First-principles data

At the r2SCAN on r2SCAN+rVV10 geometries level, one Kr atom in amorphous-phase La2Si2O7 (at one cell's bottleneck, in a ring of 5 La and 5 O atoms, centred 1.63 Å from the nearest atom of the undisturbed glass, closest contact Kr to O 2.67 Å) (remark: not checked against measurements; a learned potential made the glass; bonds of the glass change; a lower path may be missing; the top is approximate, as no saddle converged) shows a bottleneck energy of the easiest permeation path through the glass, relative to the permeant in vacuum of 3.76 eV and an activation energy for diffusion, from the most stable site to the top of the easiest path through the glass of 3.43 eV.

At the r2SCAN ΔSCF on r2SCAN+rVV10 geometries level, a C atom (bonded to H, 2 C and Mg, and to Ta of the surface; C-C 1.57 to 1.63 Å, C-Mg 2.20 Å, C-surface Ta 2.38 Å; one of 2 alike) of intact adsorbed MgCp2 on structurally distorted (100)-oriented cubic TaN with a bare surface (at a coverage of 0.65/nm²) (remark: its lab check passed, but had no case like this; the thin slab distorts; the surface is metastable, as it has a lower form; partly dissociated, with a bond stretched by over 18%; the slab is probably too thin, so it may be 0.4 eV off) shows a C 1s core-level binding energy relative to EF (calibrated against one experimental peak) of 284.18 eV.

According to rev-vdW-DF2, the band of the O-H stretch of OH bonded to Si (2 modes per cell) at the reacting site before the step O-H* + SiMe3(NEt2) → O-SiMe2(NEt2)* + CH4 on a-SiO2 surface at a coverage of 4.1 OH/nm² (A_cell = 1.5 nm²) (remark: such values missed their lab check in r2SCAN+rVV10; one small patch, and a learned potential made the glass) has an intensity-weighted mean harmonic frequency of 3716 cm^-1.

At the harmonic transition-state theory on RPBE//rev-vdW-DF2 level, the reaction Si2Cl6* → SiCl2SiCl3* + Cl* on Si-terminated C54-TiSi2(111) precovered with 3.7 CH3CH(CH3)O per nm² (1.36 nm² cell) (remark: the surface itself rearranges; the barrier may be too low, as DFT didn't follow the whole path; may be too fast, as any rise to the separated fragments isn't counted) shows a log10 of the reactive uptake coefficient at 300 °C, excluding site blocking by the layer of -16.5.

At the rev-vdW-DF2 level, MoO2Cl2 on Si-terminated Mo3Si(110) with 7.4 preadsorbed CH3 per nm² (lateral cell area: 1.35 nm²) (remark: this method missed its lab check on clean surfaces; the surface itself rearranges; the layer rearranges into a higher form than its reference, and a lower one may exist; it may split as it lands; the layer has a lower arrangement that the search missed) shows a change in E_ads with respect to the pristine surface (positive = less strongly bound) of 1.71 eV.

According to HSE06 ΔSCF, a Si atom (bonded to 3 N at 1.72 to 1.75 Å and 1 Se at 2.29 Å; bonded to the added Se; 6.0 Å into the amorphous Si3N4 from the other interface) at an N dangling bond (backed by two Si) with Se in place of the N (charge +1; spin moment 1 μB; 5.5 Å into the amorphous Si3N4 from the interface) in a stack of SiO2/Si3N4 (remark: atoms' shifts narrowly missed their lab check; one small model of the interface; the mean of any spin-split line; the frozen core made Si's shifts 12% too large in test molecules) has a defect-induced shift in the Si 2p binding energy of the same atom of 0.49 eV.

At the transition-state theory on RPBE with r2SCAN+rVV10's prefactor level, a single Co adatom on one layer of pseudomorphic Pt on Ir(111) (remark: not checked against measurements; the added element's arrangement is assumed) shows a single-path hopping rate in the most favourable direction at 25 °C of 1e+10 s⁻¹ and a single-path hopping rate in the most favourable direction at 100 °C of 2.6e+10 s⁻¹.

According to DFT-HSE06, diffusion of interstitial In in cubic Sc2O3 (path: the lowest for long-range travel, charge +1) (remark: not checked against measurements) has a barrier height for migration of 1.36 eV.

At the harmonic transition-state theory on RPBE//rev-vdW-DF2 level, the step Al(C2H5)2* + ZrCl4* → Al(C2H5)2Cl* + ZrCl3* on ZrAl3(110) (D0_23 structure, Al-terminated) (remark: a reactant or product has no intact minimum) shows a log10 of the backward rate constant in site⁻¹ s⁻¹ at 300 °C and unit coverages of 11.3.

According to PBE0-D3(BJ)/SMD//B3LYP-D4 with no outer waters, the aqueous conversion of [Hf(C2H4NO2)(C2H5NO2)(OH)(H2O)3]²⁺ (pentagonal bipyramidal, singlet, ligand bound by 1 amine N and 2 carboxyl O, protonated at amine N) to [Hf(C2H5NO2)2(OH)2(H2O)2]²⁺ (pentagonal bipyramidal, singlet, ligand bound by 3 carboxyl O, protonated at amine N ×2) (balanced by liquid water; ligand, in any protonation state: glycinate) (remark: not checked against measurements) has a ΔG°(25 °C) of 0.4 kJ/mol.

At the r2SCAN-D4//ωB97X-D3(BJ) level, the gas-phase ligand-exchange reaction TiHCl3 + SiH4 → TiH2Cl2 + SiH3Cl (remark: not checked against measurements; the saddle lies below the separated products) shows a singlet TS enthalpy relative to isolated reactants (T = 298 K) of 91.4 kJ/mol.

According to PBEsol ΔSCF on r2SCAN+rVV10 geometries, a C atom (in C16H41HfN4, which has no bond to the surface; bonded to 3 H and C; one of 8 alike) of reacted Hf(NEt2)4 (turned into C16H41HfN4 (with H from the slab, with no bond to the surface)) on ruthenium (0001) bearing a complete H adlayer in the fcc positions (at a coverage of 0.63/nm²) (remark: not checked against measurements; other products may be lower; the hole is probably overscreened in this small cell) has a core-level C 1s binding-energy shift (relative to C bonded to 3 H and C in gaseous Hf(NEt2)4, after adding the adsorbate-free surface's work function) of 0.21 eV.